Simulation summary

| Formula | Space group | Method | Result |
|---|---|---|---|
| orthorhombic HfTaB<sub>4</sub> | Immm, No. 71 | DFT-r2SCAN | density 11.79 g/cm³; energy above competing phases 23 meV/atom; cohesive energy 7.40 eV/atom; states at Fermi level 0.21 per eV per atom |
| ZrCd | P4/mmm | linear response in PBEsol | electron-phonon coupling λ 0.35 |